DFT results

## tetragonal P42/nmc HfO2 with Lu substituting 6.25% of the cation sites and charge-compensating vacancies on 1.56% of the O sites, clamped to the polar phase's (111) plane at -2% biaxial strain, in its own lowest orientation, one quasi-random Hf30Lu2O63 cell
DFT-r2SCAN results
remark: the same calculation in r2SCAN+rVV10 missed its lab check; the tetragonal cell is distorted, and is tetragonal only on average
mean static permittivity (at fixed strain): 30.1
static permittivity normal to the film (at fixed strain, with its fourfold axis at about 55° to the film's normal): 26.8
lowest principal static permittivity (at fixed strain): 17.9
middle principal static permittivity (at fixed strain): 31.1
highest principal static permittivity (at fixed strain): 41.3

## a (111) superlattice of perovskite BaTiO3 and CaTiO3, 2 and 2 cation planes in turn, stress-free, space group R3, pseudocubic axes a ≤ b ≤ c, single domain at 0 K and fixed strain
r2SCAN+rVV10 with PBEsol's Born charges and ε∞ results
remark: this method missed its lab check; the cell is polar, so this may be a frozen ferroelectric's response
mean static permittivity: 73.5
static permittivity normal to the layers: 50.5
static permittivity along a: 73.5
static permittivity along b: 73.5
static permittivity along c: 73.5

## polar orthorhombic (Pca21) HfO2 with Ba on 6.25% of the cation sites and Ta on 12.5% of the cation sites, stress-free, one quasi-random Hf26Ta4Ba2O64 cell
DFT-PBEsol results
mean static permittivity (at fixed strain): 25.3
static permittivity along the long axis a (at fixed strain): 22.8
static permittivity along b (at fixed strain): 28.2
static permittivity along the polar axis c (at fixed strain): 24.8

## monoclinic (P21/c) Hf0.5Zr0.5O2 with La on 6.25% of the cation sites and Ta on 6.25% of the cation sites, clamped to the polar phase's (001) plane at +2% biaxial strain, in its own lowest orientation, one quasi-random Hf14Zr14La2Ta2O64 cell
DFT-PBEsol results
remark: not checked against measurements
mean static permittivity (at fixed strain): 21.2
static permittivity normal to the film (at fixed strain, with its long axis in the film's plane and its twofold axis in the film's plane): 24.5
mean optical permittivity: 5.15
lowest principal static permittivity (at fixed strain): 17.4
middle principal static permittivity (at fixed strain): 21.3
highest principal static permittivity (at fixed strain): 24.8

## La+W co-substituted ZrO2 with the tetragonal P42/nmc structure (cation-site fractions: 12.5% La, 6.25% W), stress-free, one quasi-random Zr26La4W2O64 cell
DFT-r2SCAN results
remark: the same calculation in r2SCAN+rVV10 missed its lab check; the tetragonal cell is distorted, and is tetragonal only on average; the cell is held, and may deform if free; functionals disagree widely
mean static permittivity (at fixed strain): 43.5
lowest principal static permittivity (at fixed strain): 22.6
middle principal static permittivity (at fixed strain): 47.5
highest principal static permittivity (at fixed strain): 60.3

## 8-formula-unit SrZrO3 perovskite supercell with 2 Hf substituted for Zr, one quasi-random cell, stress-free, space group P21/m, pseudocubic axes a ≤ b ≤ c, single domain at 0 K and fixed strain
r2SCAN+rVV10 with PBEsol's Born charges and ε∞ results
remark: this method missed its lab check
mean static permittivity: 32.5
static permittivity along a: 34.0
static permittivity along b: 31.6
static permittivity along c: 32.0

## polar orthorhombic (Pca21) Hf0.5Zr0.5O2 with Ge on 3.12% of the cation sites and Ce on 3.12% of the cation sites, stress-free, one quasi-random Hf15Zr15GeCeO64 cell
r2SCAN+rVV10 results
mean static permittivity (at fixed strain): 23.6
static permittivity along the long axis a (at fixed strain): 20.2
static permittivity along b (at fixed strain): 25.3
static permittivity along the polar axis c (at fixed strain): 25.2

## Sr-substituted polar orthorhombic Hf0.5Zr0.5O2 with Sr on 6.25% of cation sites and 3.12% of the O sites vacant to compensate it, (001) film at +2% biaxial strain, one quasi-random Hf15Zr15Sr2O62 cell
DFT-PBEsol results
remark: not checked against measurements
mean static permittivity (at fixed strain): 27.2
static permittivity normal to the film (at fixed strain): 28.3
mean optical permittivity: 5.17
static permittivity along the long axis a (at fixed strain): 24.0
static permittivity along b (at fixed strain): 29.3
static permittivity along the polar axis c (at fixed strain): 28.3

## monoclinic (P21/c) HfO2 with Ca on 3.12% of the cation sites and W on 3.12% of the cation sites, stress-free, one quasi-random Hf30CaWO64 cell
DFT-r2SCAN results
mean static permittivity (at fixed strain): 18.3
lowest principal static permittivity (at fixed strain): 14.9
middle principal static permittivity (at fixed strain): 19.1
highest principal static permittivity (at fixed strain): 20.8

## Sc+Mo co-substituted HfO2 with the tetragonal P42/nmc structure (cation-site fractions: 6.25% Sc, 3.12% Mo), stress-free, one quasi-random Hf29Sc2MoO64 cell
DFT-r2SCAN results
remark: the same calculation in r2SCAN+rVV10 missed its lab check; the tetragonal cell is distorted, and is tetragonal only on average
mean static permittivity (at fixed strain): 46.6
lowest principal static permittivity (at fixed strain): 18.8
middle principal static permittivity (at fixed strain): 56.3
highest principal static permittivity (at fixed strain): 64.7

## Ba-substituted polar orthorhombic Hf0.75Zr0.25O2 with Ba on 6.25% of cation sites and 3.12% of the O sites vacant to compensate it, stress-free, one quasi-random Hf23Zr7Ba2O62 cell
DFT-PBEsol results
mean static permittivity (at fixed strain): 23.8
static permittivity along the long axis a (at fixed strain): 21.9
static permittivity along b (at fixed strain): 24.2
static permittivity along the polar axis c (at fixed strain): 25.2

## tetragonal (P42/nmc) HfO2 with Ca on 3.12% of the cation sites, compensating vacancies on 1.56% of the O sites and uncompensated vacancies on 3.12% of the O sites, stress-free, one quasi-random Hf31CaO61 cell
DFT-PBEsol results
remark: the same calculation in r2SCAN+rVV10 missed its lab check; the tetragonal cell is distorted, and is tetragonal only on average
mean static permittivity (at fixed strain): 37.6
lowest principal static permittivity (at fixed strain): 21.0
middle principal static permittivity (at fixed strain): 39.3
highest principal static permittivity (at fixed strain): 52.7

## O-deficient Mg-doped monoclinic ZrO2 (P21/c), 3.12% of cations replaced by Mg, 1.56% of O sites vacant to balance the dopant and 1.56% more vacant and uncompensated, stress-free, one quasi-random Zr31MgO62 cell
DFT (LDA) results
remark: not checked against measurements
mean static permittivity (at fixed strain): 19.1
mean optical permittivity: 5.41
lowest principal static permittivity (at fixed strain): 15.9
middle principal static permittivity (at fixed strain): 19.9
highest principal static permittivity (at fixed strain): 21.3

## tetragonal (P42/nmc) ZrO2 with Na on 6.25% of the cation sites and compensating vacancies on 4.69% of the O sites, stress-free, one quasi-random Zr30Na2O61 cell
DFT (LDA) results
remark: the same calculation in r2SCAN+rVV10 missed its lab check
mean static permittivity (at fixed strain): 33.2
lowest principal static permittivity (at fixed strain): 23.6
middle principal static permittivity (at fixed strain): 34.8
highest principal static permittivity (at fixed strain): 41.0

## monoclinic (P21/c) HfO2 with Sr on 3.12% of the cation sites and Mo on 3.12% of the cation sites, stress-free, one quasi-random Hf30SrMoO64 cell
DFT (LDA) results
mean static permittivity (at fixed strain): 18.5
lowest principal static permittivity (at fixed strain): 14.9
middle principal static permittivity (at fixed strain): 19.3
highest principal static permittivity (at fixed strain): 21.2

## Ruddlesden-Popper Sr5Ti4O13 with 2 Sr replaced by Ba per 2 formula units, lowest arrangement found, stress-free, space group Cc, the ideal Ruddlesden-Popper cell's axes a ≤ b, single domain at 0 K and fixed strain
DFT-PBEsol results
remark: the same calculation in r2SCAN+rVV10 missed its lab check; functionals disagree on whether it's polar; the cell is polar, so this may be a frozen ferroelectric's response
mean static permittivity: 214
static permittivity along a: 294
static permittivity along b: 294
static permittivity along c: 54.8

## P21/c monoclinic phase of Hf0.5Zr0.5O2 with Ba dopants on 6.25% of cation sites and Nb co-dopants on 12.5%, stress-free, one quasi-random Hf13Zr13Nb4Ba2O64 cell
DFT-r2SCAN results
remark: the monoclinic phase is strongly distorted
mean static permittivity (at fixed strain): 22.6
lowest principal static permittivity (at fixed strain): 17.5
middle principal static permittivity (at fixed strain): 23.4
highest principal static permittivity (at fixed strain): 27.0

## (P, Li) co-doped rutile TiO2 with 3 P and 1 Li on Ti sites in 16 formula units, lowest arrangement found, stress-free, space group P1, the ideal rutile cell's axes a ≤ b, single domain at 0 K and fixed strain
DFT-PBEsol results
remark: the same calculation in r2SCAN+rVV10 missed its lab check; the rutile cell can't hold a distortion that may lower it; the cell is polar, so this may be a frozen ferroelectric's response; undoped rutile TiO2 comes out much too soft
mean static permittivity: 39.0
static permittivity along a: 31.0
static permittivity along b: 34.7
static permittivity along c: 51.4

## La-substituted HfO2 in the monoclinic P21/c structure (12.5% of cation sites, filled layer by layer in adjacent planes normal to the polar phase's c axis) with charge-balancing vacancies on 3.12% of the O sublattice, stress-free, Hf28La4O62 cell
DFT-r2SCAN results
mean static permittivity (at fixed strain): 20.0
lowest principal static permittivity (at fixed strain): 17.3
middle principal static permittivity (at fixed strain): 20.8
highest principal static permittivity (at fixed strain): 21.9

## perovskite CaTiO3 where K substitutes for 1 Ca and Nb substitutes for 1 Ti, per 8 formula units, one quasi-random cell, stress-free, space group P1, pseudocubic axes a ≤ b ≤ c, single domain at 0 K and fixed strain
r2SCAN+rVV10 with PBEsol's Born charges and ε∞ results
remark: this method missed its lab check; the perovskite cell's tilts and polarity may come from its cation order; the cell is polar, so this may be a frozen ferroelectric's response; r2SCAN+rVV10 overestimates undoped CaTiO3's permittivity
mean static permittivity: 177
static permittivity along a: 210
static permittivity along b: 225
static permittivity along c: 96.6

## perovskite CaTiO3 where K substitutes for 1 Ca and Ta substitutes for 1 Ti, per 8 formula units, one quasi-random cell, stress-free, space group P1, pseudocubic axes a ≤ b ≤ c, single domain at 0 K and fixed strain
r2SCAN+rVV10 with PBEsol's Born charges and ε∞ results
remark: this method missed its lab check; the perovskite cell's tilts and polarity may come from its cation order; the cell is polar, so this may be a frozen ferroelectric's response; r2SCAN+rVV10 overestimates undoped CaTiO3's permittivity
mean static permittivity: 177
static permittivity along a: 202
static permittivity along b: 236
static permittivity along c: 91.4

## 8-formula-unit SrZrO3 perovskite supercell with 1 Ce substituted for Zr, stress-free, space group P-1, pseudocubic axes a ≤ b ≤ c, single domain at 0 K and fixed strain
r2SCAN+rVV10 with PBEsol's Born charges and ε∞ results
remark: this method missed its lab check
mean static permittivity: 35.3
static permittivity along a: 38.5
static permittivity along b: 33.2
static permittivity along c: 34.3

## tetragonal (P42/nmc) Hf0.5Zr0.5O2 with Al on 6.25% of the cation sites and F on 3.12% of the anion sites, stress-free, one quasi-random Hf15Zr15Al2O62F2 cell
r2SCAN+rVV10 results
remark: this method missed its lab check
mean static permittivity (at fixed strain): 45.0
lowest principal static permittivity (at fixed strain): 18.4
middle principal static permittivity (at fixed strain): 54.8
highest principal static permittivity (at fixed strain): 61.8

## Al+V co-substituted Hf0.5Zr0.5O2 with the tetragonal P42/nmc structure (cation-site fractions: 9.38% Al, 9.38% V), stress-free, one quasi-random Hf13Zr13Al3V3O64 cell
DFT-r2SCAN results
remark: the same calculation in r2SCAN+rVV10 missed its lab check; the tetragonal cell is distorted, and is tetragonal only on average
mean static permittivity (at fixed strain): 27.9
lowest principal static permittivity (at fixed strain): 18.5
middle principal static permittivity (at fixed strain): 27.3
highest principal static permittivity (at fixed strain): 38.0